First-principles data

[r²SCAN] Sr2CaInN in P4/mmm, Pb substituting for Sr, 1 in 16: a = 5.318 Å, lattice parameter c = 4.836 Å, average distance from the dopant site to its 2 nearest neighbors = 2.815 Å, lattice volume change on a per-atom basis = -1.209 %
[HSE] Y2Sc4Sn3O2 in I4/mmm, (101) surface, 8.5 Å film (remark: doubtful: the gap is so narrow that the bands may be crossed or inverted): computed Eg^dir = 0.107 eV
[TPSSh] LiNbO3-type ZnTiO3 in R3c, As substituting for O, 1 in 24: computed largest gap near EF = 1.206 eV, computed energy gap between occupied and unoccupied states = 1.206 eV, total magnetization of the cell = 1 Bohr magnetons, highest spin moment of any atom = 0.343 Bohr magnetons; vs experimental value: undoped ZnTiO3 (R-3): band gap = 3.06 eV
[r2SCAN+D3(BJ)-ATM] MoVS3Se in Pm, sheet, 2 layers (remark: doubtful): workfunction = 5.8 eV
[HSE] intermetallic Pd3NiZn2(010) surface in #65, 12.7 Å film: electronic density of states near the Fermi level (within about 0.2 eV) = 0.258 states/eV per atom, spin polarization near the Fermi level = 2.03 %, highest spin moment of any atom = 1.044 Bohr magnetons
[GGA-PBEsol] intermetallic Sc4Co3Ga in #123: volume per atom = 15 Å3/atom
[GGA-PBEsol] CdMg2CaTe2Se2 in #139: directionally averaged hole effective mass (harmonic mean) = 0.644 m_e, G_Hill = 30.73 GPa, Hill-averaged Young's modulus = 77.59 GPa, stiffness matrix element C11 = 105.0 GPa, stiffness matrix element C12 = 28.97 GPa, stiffness matrix element C13 = 29.26 GPa
[r²SCAN] intermetallic Pt2AgZn2 in #127: volume per atom = 16 Å3/atom
[GGA-PBEsol] lanthanum rhodium silicide LaRh2Si2 in #139, (100) facet, 8.2 Å film: electronic density of states near the Fermi level (within about 0.2 eV) = 0.556 states/eV per atom
[GGA-PBEsol] Ti4V2C3N3 in P3m1, O substituting for N (site 2 of 3), 16.7% O: electronic density of states near the Fermi level (within about 0.4 eV) = 0.449 states/eV per atom
[GGA-PBEsol] intermetallic TiTa2NbMo4(11-20) surface in #166, 6.8 Å film: computed electronic band gap = 0.0 eV
[HSE] RbBrF2(11-20) surface in #166, 9.1 Å film: computed electronic band gap = 4.7 eV